We ran transition-state theory on optB88-vdW//r²SCAN+rVV10 on the reaction [C6H17N2Si]* + HfCpCl3 → Cl* + [C6H17N2Si]Hf(C5H5)Cl2* (HfCpCl3 = trichloro(cyclopentadienyl)hafnium) at a full inhibitor layer of bis(dimethylamino)dimethylsilane (bound by SiMe2(NMe2)2 → SiC6H17N2* + ½ H2; 1.9 per nm²) on Ru (0001), bare (lateral cell area 1.57 nm², under 10 Pa of gas) (remark: not checked against measurements; from a constrained structure, not a true saddle; the product can fall back, so it assumes a further step that takes 1 s; with estimated vibrations) and found that its log₁₀ of the net reaction rate per surface site (s⁻¹) at 150 °C, side reactions ignored is -9.3, its log₁₀ of the net reaction rate per surface site (s⁻¹) at 250 °C, side reactions ignored is -10.3 and its log₁₀ of the net reaction rate per surface site (s⁻¹) at 350 °C, side reactions ignored is -11.0.

We ran transition-state theory on rev-vdW-DF2//r²SCAN+rVV10 on the reaction thiophene → C4H4S* (with its ring open) on bare W(110) (1.13 nm² cell, gas at 10 Pa) (remark: this method missed its lab check on sticking probabilities; the saddle may be that of another motion) and found that its log₁₀ of the net reaction rate per surface site (s⁻¹) at 150 °C, side reactions ignored is 4.4, its log₁₀ of the net reaction rate per surface site (s⁻¹) at 250 °C, side reactions ignored is 4.4, its log₁₀ of the net reaction rate per surface site (s⁻¹) at 350 °C, side reactions ignored is 4.4 and its log₁₀ of the net reaction rate per surface site (s⁻¹) at 450 °C, side reactions ignored is 4.3.

When the reaction Hf(NMe2)4 → HfC8H24N4(H)* (in which the surface's O-H bond parts, with what it took from the surface in brackets; Hf(NMe2)4 = tetrakis(dimethylamido)hafnium) at a full inhibitor layer of chlorotrimethylsilane (bound by SiMe3Cl + H* → SiC3H9* + HCl; 2.5 per nm²) on amorphous HfO2 with 6.7 OH per nm² (1.19 nm² cell, gas at 10 Pa) is calculated with transition-state theory on rev-vdW-DF2//r²SCAN+rVV10 (remark: not checked against measurements; a product has no bond to the surface, and might desorb; one patch of a glass that a learned potential made; the product can fall back, so it assumes a further step that takes 1 s; with estimated vibrations), the log₁₀ of the net reaction rate per surface site (s⁻¹) at 150 °C, side reactions ignored is -16.9, the log₁₀ of the net reaction rate per surface site (s⁻¹) at 250 °C, side reactions ignored is -17.7 and the log₁₀ of the net reaction rate per surface site (s⁻¹) at 350 °C, side reactions ignored is -18.2.

We ran transition-state theory on r²SCAN+rVV10 on the reaction AlCl3 → AlCl2* + Cl* on Cu (111), bare (lateral cell area 0.88 nm², under 10 Pa of gas) (remark: this method missed its lab check on sticking probabilities; the product can fall back, so it assumes a further step that takes 1 s) and found that its log₁₀ of the net reaction rate per surface site (s⁻¹) at 150 °C, side reactions ignored is -0.4, its log₁₀ of the net reaction rate per surface site (s⁻¹) at 250 °C, side reactions ignored is -0.3, its log₁₀ of the net reaction rate per surface site (s⁻¹) at 350 °C, side reactions ignored is -0.3 and its log₁₀ of the net reaction rate per surface site (s⁻¹) at 450 °C, side reactions ignored is -1.3.

When the reaction SnCl4 → SnCl3* + Cl* (opening one of the surface's Si-Si bonds) on Si(110) surface with each topmost Si atom capped by one hydrogen atom (lateral cell area 1.25 nm², under 10 Pa of gas) is calculated with transition-state theory on rev-vdW-DF2//r²SCAN+rVV10 (remark: this method missed its lab check on sticking probabilities; a lower path may exist; the product can fall back, so it assumes a further step that takes 1 s; with estimated vibrations), the log₁₀ of the net reaction rate per surface site (s⁻¹) at 150 °C, side reactions ignored is -20.8, the log₁₀ of the net reaction rate per surface site (s⁻¹) at 250 °C, side reactions ignored is -17.2, the log₁₀ of the net reaction rate per surface site (s⁻¹) at 350 °C, side reactions ignored is -16.3 and the log₁₀ of the net reaction rate per surface site (s⁻¹) at 450 °C, side reactions ignored is -15.8.

We ran transition-state theory on ωB97M-V//r²SCAN+rVV10 on the reaction [C4H8O]* + Ru(chd)(CO)3 → [C4H8O]Ru(chd)(CO)2* + CO (Ru(chd)(CO)3 = tricarbonyl(1,3-cyclohexadiene)ruthenium) at a full inhibitor layer of butanal (bound by butanal → C4H8O*; 0.9 per nm²) on amorphous Si3N4 with 4.3 NH2 and 4.3 NH per 100 Å² of surface (lateral cell area 1.16 nm², under 10 Pa of gas) (remark: not checked against measurements; a structure isn't fully relaxed; from a constrained structure, not a true saddle; its edge-sharing tetrahedra may be unusually reactive; one patch of a glass that a learned potential made; the final products' energy is unknown; the slab has a lower form; with estimated vibrations) and found that its log₁₀ of the net reaction rate per surface site (s⁻¹) at 150 °C, side reactions ignored is -41.6, its log₁₀ of the net reaction rate per surface site (s⁻¹) at 250 °C, side reactions ignored is -33.9 and its log₁₀ of the net reaction rate per surface site (s⁻¹) at 350 °C, side reactions ignored is -28.6.

When the reaction O-H* + HfCp(NMe2)3 → O-Hf(C5H5)(NMe2)2* + HNMe2 (HfCp(NMe2)3 = (cyclopentadienyl)tris(dimethylamido)hafnium) at a full inhibitor layer of bis(dimethylamino)dimethylsilane (bound by SiMe2(NMe2)2 + H* → SiC4H12N* + C2H7N; 2.1 per nm²) on amorphous SiO2 with 4.1 OH/nm² (lateral cell area 1.45 nm², under 10 Pa of gas) is calculated with transition-state theory on optB88-vdW//r²SCAN+rVV10 (remark: not checked against measurements; an unconfirmed saddle; includes a rearrangement of the surface; one patch of a glass that a learned potential made; the slab has a lower form; with estimated vibrations), the log₁₀ of the net reaction rate per surface site (s⁻¹) at 150 °C, side reactions ignored is -2.3, the log₁₀ of the net reaction rate per surface site (s⁻¹) at 250 °C, side reactions ignored is -3.0 and the log₁₀ of the net reaction rate per surface site (s⁻¹) at 350 °C, side reactions ignored is -3.3.

We ran transition-state theory on rev-vdW-DF2//r²SCAN+rVV10 on the reaction CoCp2 → Co(C5H5)* + C5H5* (CoCp2 = bis(cyclopentadienyl)cobalt) at a full inhibitor layer of aniline (bound by aniline → C6H6N* + ½ H2; 2.0 per nm²), less one molecule per cell, on Co (0001), bare (lateral cell area 1.47 nm², under 10 Pa of gas) (remark: not checked against measurements; from a constrained structure, not a true saddle; with estimated vibrations) and found that its log₁₀ of the net reaction rate per surface site (s⁻¹) at 150 °C, side reactions ignored is 2.6, its log₁₀ of the net reaction rate per surface site (s⁻¹) at 250 °C, side reactions ignored is 1.9 and its log₁₀ of the net reaction rate per surface site (s⁻¹) at 350 °C, side reactions ignored is 1.3.

When the reaction [C5H7O2]* + Mo(NtBu)2(NMe2)2 → NMe2* + [C5H7O2]Mo(NtBu)2(NMe2)* (Mo(NtBu)2(NMe2)2 = bis(tert-butylimido)bis(dimethylamido)molybdenum) at a full inhibitor layer of acetylacetone (enol) (bound by Hacac → C5H7O2* + ½ H2; 3.3 per nm²) on Mo (110), bare (lateral cell area 1.54 nm², under 10 Pa of gas) is calculated with transition-state theory on rev-vdW-DF2//r²SCAN+rVV10 (remark: not checked against measurements; from a constrained structure, not a true saddle; the final products' energy is unknown; with estimated vibrations), the log₁₀ of the net reaction rate per surface site (s⁻¹) at 150 °C, side reactions ignored is -53.5, the log₁₀ of the net reaction rate per surface site (s⁻¹) at 250 °C, side reactions ignored is -44.5 and the log₁₀ of the net reaction rate per surface site (s⁻¹) at 350 °C, side reactions ignored is -38.4.

When the reaction Ge-H* + Ru(tmm)(CO)3 → Ge-Ru(CO)3(tmm·H)* (Ru(tmm)(CO)3 = tricarbonyl(trimethylenemethane)ruthenium) on Si0.5Ge0.5(100)-(2×1):H (1 H per dimer atom) (lateral cell area 1.22 nm², under 10 Pa of gas) is calculated with transition-state theory on r²SCAN+rVV10 (remark: this method missed its lab check on sticking probabilities; from a constrained structure, not a true saddle; one random arrangement of the alloy; with estimated vibrations), the log₁₀ of the net reaction rate per surface site (s⁻¹) at 150 °C, side reactions ignored is -13.4, the log₁₀ of the net reaction rate per surface site (s⁻¹) at 250 °C, side reactions ignored is -11.0, the log₁₀ of the net reaction rate per surface site (s⁻¹) at 350 °C, side reactions ignored is -9.3 and the log₁₀ of the net reaction rate per surface site (s⁻¹) at 450 °C, side reactions ignored is -8.2.

We ran transition-state theory on r²SCAN+rVV10 on the reaction O-H* + B2H6 → O-B2H5* + H2 on amorphous Al2O3 with 7.2 OH/nm² (lateral cell area 1.11 nm², under 10 Pa of gas) (remark: this method missed its lab check on sticking probabilities; a higher saddle may lie on the way; includes a surface proton's move; one patch of a glass that a learned potential made; other bonds change too; the slab has a lower form) and found that its log₁₀ of the net reaction rate per surface site (s⁻¹) at 150 °C, side reactions ignored is -1.9, its log₁₀ of the net reaction rate per surface site (s⁻¹) at 250 °C, side reactions ignored is -1.4, its log₁₀ of the net reaction rate per surface site (s⁻¹) at 350 °C, side reactions ignored is -1.0 and its log₁₀ of the net reaction rate per surface site (s⁻¹) at 450 °C, side reactions ignored is -0.6.

When the reaction Mo(MeCp)(CO)2(NO) → Mo(MeCp)(CO)2(NO)* (between the inhibitors; Mo(MeCp)(CO)2(NO) = dicarbonyl(methylcyclopentadienyl)(nitrosyl)molybdenum) at a full inhibitor layer of bis(dimethylamino)dimethylsilane (bound by SiMe2(NMe2)2 → SiC4H12N* + C2H6N*; 1.1 per nm²) on clean TiN(100) surface (lateral cell area 1.78 nm², under 10 Pa of gas) is calculated with transition-state theory on rev-vdW-DF2//r²SCAN+rVV10 (remark: not checked against measurements; from a constrained structure, not a true saddle; its electronic state is in doubt; the top may be a constrained point on the way into the layer; with estimated vibrations), the log₁₀ of the net reaction rate per surface site (s⁻¹) at 150 °C, side reactions ignored is -3.1, the log₁₀ of the net reaction rate per surface site (s⁻¹) at 250 °C, side reactions ignored is -3.1 and the log₁₀ of the net reaction rate per surface site (s⁻¹) at 350 °C, side reactions ignored is -4.0.

When the reaction MoCl5 → MoCl4* + Cl* on clean NiAl(110) surface (lateral cell area 0.92 nm², under 10 Pa of gas) is calculated with transition-state theory on rev-vdW-DF2//r²SCAN+rVV10 (remark: this method missed its lab check on sticking probabilities; a higher saddle may lie on the way; an upper limit; no saddle was found), the log₁₀ of the net reaction rate per surface site (s⁻¹) at 150 °C, side reactions ignored is 4.2, the log₁₀ of the net reaction rate per surface site (s⁻¹) at 250 °C, side reactions ignored is 4.1, the log₁₀ of the net reaction rate per surface site (s⁻¹) at 350 °C, side reactions ignored is 4.1 and the log₁₀ of the net reaction rate per surface site (s⁻¹) at 450 °C, side reactions ignored is 4.1.

We ran transition-state theory on HSE06-D3(BJ)//r²SCAN+rVV10 on the reaction Ru(tmm)(CO)3 → Ru(tmm)(CO)2* + CO (Ru(tmm)(CO)3 = tricarbonyl(trimethylenemethane)ruthenium) at a full inhibitor layer of (dimethylamino)trimethylsilane (bound by SiMe3(NMe2) + H* → SiC3H9* + C2H7N; 3.0 per nm²), less one molecule per cell, on hydroxylated ZrO2(-111) in the monoclinic phase, with 4.5 bridging OH/nm² (lateral cell area 1.33 nm², under 10 Pa of gas) (remark: not checked against measurements; an unconfirmed saddle; with estimated vibrations) and found that its log₁₀ of the net reaction rate per surface site (s⁻¹) at 150 °C, side reactions ignored is -13.4, its log₁₀ of the net reaction rate per surface site (s⁻¹) at 250 °C, side reactions ignored is -11.0 and its log₁₀ of the net reaction rate per surface site (s⁻¹) at 350 °C, side reactions ignored is -9.3.